Computed values

| crystal | space group | case | method | remark | result |
|---|---|---|---|---|---|
| gas-phase reaction Al(N(CH3)2)I2 → AlI2 + N(CH3)2 | - | - | a collision-limit estimate on r2SCAN-D4//PBE0-D3(BJ) with Lindemann falloff | not checked against measurements | log10 of an upper bound on the rate constant in s⁻¹ (300 °C, in 100 Pa of N2) -11.3 |
| a-HfO₂ with a surface OH coverage of 6.7 per nm² | - | reaction O-H* + Hf(NMe2)4 → O-Hf(NMe2)3* + HNMe2 (Hf(NMe2)4 = tetrakis(dimethylamido)hafnium) at a full inhibitor layer of chlorotrimethylsilane (bound by SiMe3Cl + H* → SiC3H9* + HCl; 2.5 per nm²), in-plane cell area 1.19 nm², pressure of the gas 10 Pa | transition-state theory on HSE06-D3(BJ)//r2SCAN+rVV10 | not checked against measurements; a surface atom is drawn up, over an unknown barrier; from a constrained structure, not a true saddle; one patch of a glass that a learned potential made; the true top may be higher; with estimated vibrations | log10 of the net rate per site in s⁻¹, ignoring competing reactions (150 °C) -13.7; log10 of the net rate per site in s⁻¹, ignoring competing reactions (250 °C) -12.1; log10 of the net rate per site in s⁻¹, ignoring competing reactions (350 °C) -11.0 |
| wurtzite AlN with Li on 12.5% of the cation sites and Hf on 25% of the cation sites | - | stress-free, one quasi-random Al30Hf12Li6N48 cell | HSE06 | - | longitudinal sound speed along c at open circuit 6.46 km/s |
| the Σ17 (334)[1-10] symmetric tilt grain boundary in fcc Ag | - | - | LAK + Landauer transport | the same calculation in r2SCAN missed its lab check; a lower structure may exist; may depend on the cell's size; the boundary changed form in its last relaxation | specific resistance 0.0983 fΩ m²; mean electron reflection probability 7.85 %; Landauer conductance per area 0.7992 ×10¹⁵ S/m² |
| the reaction Ru(chd)(CO)* → Ru(chd)* + CO* on Al-terminated RuAl(100) | - | chd: 1,3-cyclohexadiene | rev-vdW-DF2 | this method puts whole depositions too far uphill | reaction energy (each species adsorbed separately) 1.18 eV |
| In-Ga-O in the amorphous phase (In:Ga at. ratio 1:2) | - | O atom (bonded to 3 Ga at 1.83 to 2.06 Å), non-defective cell, melt-quench realization 1 | HSE06 on r2SCAN geometries | such values missed their lab check; a learned potential made the glass | quadrupole coupling C_Q of ¹⁷O 4.48 MHz |
| amorphous InGaZnO4 of low density (5.53 g/cm³) | - | O atom (neighbours Zn at 1.98 Å (which has 4 O), In at 2.05 Å (4 O), In at 2.11 Å (5 O); 2.74 Å from the defect) at an O vacancy (charge +1; the missing O was bonded to 1 In and 2 Ga; nearest metals Ga at 1.7 Å, In at 1.8 Å, Ga at 2.5 Å, Zn at 3.4 Å and In at 3.4 Å) | LAK on r2SCAN geometries | not checked against measurements; a learned potential made the glass; this form is never the stable one in HSE06 | isotropic ¹⁷O hyperfine coupling -45.7 MHz; principal ¹⁷O hyperfine value (smallest in size) -29.7 MHz; principal ¹⁷O hyperfine value (middle in size) -30.0 MHz; principal ¹⁷O hyperfine value (largest in size) -77.3 MHz |
| gaseous SiHFBr | - | name: bromofluorosilyl radical | binary-encounter-Bethe (BEB) theory on Hartree-Fock orbitals with an ωB97M-V threshold | not checked against measurements | total electron-impact ionization cross section at 70 eV 7.87 Å²; total electron-impact ionization cross section at 100 eV 7.57 Å²; total electron-impact ionization cross section at 200 eV 5.94 Å²; total electron-impact ionization cross section at 500 eV 3.47 Å²; total electron-impact ionization cross section at 1000 eV 2.10 Å² |
| HfO₂:La,Sc (antipolar Pbca, La = 3.12% of cations, Sc = 3.12% of cations, compensating V_O = 1.56% of O sites) | - | cell and ions relaxed to zero stress, single Hf₃₀LaScO₆₃ SQS cell | PBEsol | not checked against measurements | energy relative to the polar Pca21 phase -15.3 meV per formula unit |
| In₂O₃ with an amorphous structure | - | O atom (bonded to 3 In; 3.13 Å from the defect) at an O vacancy holding one H (charge +1; as H on metal; the missing O was bonded to 4 In; nearest metals In at 1.8 Å, In at 2.6 Å, In at 2.6 Å, In at 3.6 Å and In at 3.6 Å) | LAK on r2SCAN geometries | such values missed their lab check; a learned potential made the glass; includes a lasting rearrangement of the glass | quadrupole coupling C_Q of ¹⁷O 4.25 MHz |
| N-for-O substitution with extra F near the interface of a-SiO₂ capping a-InGaZnO₄ (model 2) | - | d_int = 3.5 Å (in a-InGaZnO₄, from interface #1) | HSE06 | one site in one model; includes a wider rearrangement of the stack; not checked against measurements | binding energy (positive if bound) relative to interstitial F 7.0 Å into the amorphous InGaZnO4 (Fermi level at the CBM of amorphous InGaZnO4) -0.07 eV |
| cyclo[C(CHCH)CHCHCHCH]* + * → cyclo[C(CCH)CHCHCHCH]* + H* over Mo(110) | - | - | harmonic transition-state theory on rev-vdW-DF2 | this method missed its lab check on barriers | log10 of the forward rate constant in s⁻¹ (200 °C) 8.0; log10 of the forward rate constant in s⁻¹ (300 °C) 8.9; log10 of the forward rate constant in s⁻¹ (400 °C) 9.5; log10 of the backward rate constant in s⁻¹ (300 °C, per site at unit coverages) 4.6 |
| loss of one Cl atom from adsorbed AlCl₂ to the surface, forming AlCl* and Cl*, on Al-terminated Al₃Ti(110) | - | - | rev-vdW-DF2 | this method missed its lab check | activation barrier from the adsorbed reactant 0.36 eV |
| gas-phase dissociative electron attachment e⁻ + SiMe3(vinyl) → SiMe2(vinyl)⁻ + CH3 | - | - | B2GP-PLYP-D3(BJ)//ωB97X-D3(BJ) | not checked against measurements | thermochemical threshold energy at 0 K 2.85 eV |
| gaseous TiI3⁻ | - | triplet, anion of: titanium triiodide | ωB97X-D3(BJ) | - | shortest Ti-I distance (center to ligand) 2.669 Å; longest Ti-I distance (center to ligand) 2.682 Å; smallest I-Ti-I angle 113 degrees; largest I-Ti-I angle 124 degrees |
| cubic diamond (carbon) | - | N in an interstitial position, charge 0, spin 1/2, about C2v symmetry, nucleus: C with 4 C at 1.50 to 1.55 Å, 3.54 Å from the atom with the most spin, mean of 4 alike | HSE06 | - | principal ¹³C hyperfine value (smallest in size) 8.35 MHz; principal ¹³C hyperfine value (middle in size) 8.48 MHz; principal ¹³C hyperfine value (largest in size) 12.0 MHz; core-polarization part of the isotropic ¹³C hyperfine coupling -0.73 MHz |
| bare TiN(100) | - | reaction MoCl5 → MoCl4* + Cl* at a full inhibitor layer of butylamine (bound by BuNH2 → C4H10N* + ½ H2; 5.6 per nm²), 1.78 nm² cell | r2SCAN+rVV10 | not checked against measurements; from a constrained structure, not a true saddle | transition-state energy (relative to the separated reactants) -1.52 eV; shift of the transition-state energy by the inhibitor (inhibited less uninhibited surface, each at its best site) 4.11 eV |
| Hf₇P₄ | C2/m | - | r2SCAN+rVV10//rev-vdW-DF2 | not checked against measurements | harmonic enthalpy of formation at 298 K (from solid Hf and black phosphorus) -1.190 eV/atom |
| symmetric Σ9 [1-10] tilt grain boundary with (221) boundary plane in fcc Cu | - | - | r²SCAN | not checked against measurements | work of separation 2.66 J/m² |
| bare Ru(0001) | - | reaction WF4* → WF3* + F* (further dissociation; following WF6 → WF5* + F* and then WF5* → WF4* + F*; the grafted W is bonded to three Ru of the surface), 1.01 nm² cell | transition-state theory on r2SCAN+rVV10 | not checked against measurements | log10 of the rate constant of crossing the barrier in s⁻¹ (100 °C) -1.2; log10 of the rate constant of crossing the barrier in s⁻¹ (200 °C) 1.9; log10 of the rate constant of crossing the barrier in s⁻¹ (300 °C) 3.8; log10 of the rate constant of crossing the barrier in s⁻¹ (400 °C) 5.2 |
| PdAl | P2₁3 | - | rev-vdW-DF2 | - | shortest Al-Al distance 3.022 Å; shortest Al-Pd distance 2.568 Å; shortest Pd-Pd distance 3.008 Å |
| monoclinic zirconia | - | Zr-site Si, q = 0, point group C1 | PBEsol at r2SCAN's lattice | the structure may be metastable in r2SCAN | mean distance from Si to 3 O neighbours (for the defect's Si) 1.669 Å |
| antipolar orthorhombic (Pbca) ZrO2 with Ce on 6.25% of the cation sites | - | clamped to the polar phase's (001) plane at -2% biaxial strain, in its own lowest orientation, one quasi-random Zr30Ce2O64 cell | HSE06 on r2SCAN+rVV10 geometries | not checked against measurements | highest filled level relative to the polar Pca21 film's (aligned at the anions) -0.15 eV; lowest empty level relative to the polar Pca21 film's (aligned at the anions) -0.13 eV |
| fluorinated α-Al2O3(1-102), with 8.2 terminal F and 8.2 bridging F per nm² | - | etch step *AlF3 + *O + HF(g) + HF(g) → *AlF3-F + *O-H + HF(g) (HF splitting its H-F bond over AlF3 and O, with a second HF as the proton's relay), simulation cell with a 1.22 nm² cross-section parallel to the surface | ωB97M-V//r2SCAN+rVV10 | not checked against measurements; the surface is metastable, as it has a lower form | reaction energy (from the separated reactants to the separated products) -1.43 eV |